r²SCAN+rVV10 gives wurtzite Al₀.₈₃Sc₀.₁₇N doped with 16.7% Ga on the cation sites (cell and ions relaxed to zero stress, one Al₃₂Sc₈Ga₈N₄₈ SQS cell, single ferroelectric domain) a clamped-ion term e33^(0) of -0.58 C/m2, an e33^int of 2.35 C/m2 and a frozen-ion elastic constant C33 of 417 GPa.
LAK on r²SCAN geometries predicts that an In atom (neighbours O at 2.02, 2.08, 2.13, 2.14 and 2.28 Å; nearest metal Zn at 3.03 Å; 2.6 Å from the defect) at an O vacancy (charge +2; the missing O was bonded to 4 In; nearest metals In at 2.3 Å, In at 2.5 Å, In at 2.6 Å, In at 2.7 Å and Zn at 3.2 Å) in amorphous In-Zn oxide (In:Zn = 5:1) (remark: such values missed their lab check, which had only other elements; a learned potential made the glass) has a ¹¹⁵In C_Q of -205 MHz and an asymmetry parameter η of the electric field gradient tensor of 0.65.
rev-vdW-DF2//r²SCAN+rVV10 gives the reaction Cl* + H* → HCl(g) (recombinative desorption; both atoms leave one Ge atom) with both atoms from the first of two neighbouring top atoms that aren't dimerised (GeH-Cl and GeH-H) on Si(001)-(2×1):H surface, apart from the reacting sites (surface cell area 2.36 nm²) (remark: r2SCAN+rVV10 missed its lab check on barriers) an energy barrier of 1.67 eV and a reverse barrier from the adsorbed products of 0.66 eV.
CCSD(T)//ωB97X-D3(BJ) gives the gas-phase dissociative electron attachment e⁻ + WCl2(NH2) → WCl(NH2) + Cl⁻ (remark: not checked against measurements; a ground state's spin is unsure) a thermochemical threshold at 0 K of 1.02 eV.
r²SCAN+rVV10 predicts that the band of the antisymmetric C-H stretch of CH3 bonded to O (5 modes per cell) at the reacting site after the step O-H* + Hf(OMe)4 → O-Hf(OMe)3* + MeOH on hydroxylated α-Al2O3(0001), with 15.3 bridging OH per nm² (1.4 nm² cell) (remark: the product may have lower forms) has a mean length of the bonds involved in the stretch of 1.098 Å and a Cartesian interatomic force constant along the bond of 28.1 eV/Å².
r²SCAN+rVV10 predicts that a surface Ga atom (bonded to 3 O, and to N of the adsorbate; 1.9 Å below the adsorbate-free surface's top heavy atom) beside intact adsorbed Ta(NMe2)5 on bare, unpassivated amorphous InGaZnO₄ (coverage 0.86 × 10¹⁴ cm⁻²) (remark: one small patch, and a learned potential made the glass; partly dissociated, with a bond stretched by over 18%; at best metastable, as a reacted form is lower; a bond of the surface opens) has a shortest Ga–O bond length of 1.81 Å, a max. Ga-O bond distance of 1.87 Å and a Ga–N(ads) bond length of 1.91 Å.
r²SCAN+rVV10 predicts that the etch step (*Ge)2(*GeBr)GeBr + HBr(g) → (*Ge)2GeBr2 + *GeHBr (HBr breaking the Ge-Ge dimer bond) on Ge(100)-(2×1), with one Br on each dimer atom (1.28 nm² cell) (remark: this method missed its lab check on barriers) has an activation barrier relative to the adsorbed reactants of 1.80 eV, an E(TS) − E(separated reactants) of 1.61 eV, a reverse barrier height of 1.19 eV and an overall energy barrier (largest rise from any state to a later one) of 1.80 eV.
r²SCAN-D4/SMD//B3LYP-D4 gives the aqueous Y(OH)₂(H₂O)-OY(OH)₂(H₂O) + H₂O₂ reaction (Y–O cleaved, etchant O–O bond preserved, Y₂O₃ cluster model) (3 added explicit waters, c(etchant) = 1 mol/L, via initial addition of the new group to the metal) (remark: this method missed its lab check; the metal has fewer neighbors than in many solids, so may react far more easily than its film; the metal may hold too few waters; ωB97M-V's barriers on metals are below measured ones; forms with a further bridge, which can be much lower, were left out) a Δ‡G at 25 °C (greatest increase from the reactants or any preceding local minimum) of 45.9 kJ mol⁻¹ and a lg(k/s⁻¹) per bond from Eyring theory at 25 °C and c(etchant) = 1 mol/L of 4.8.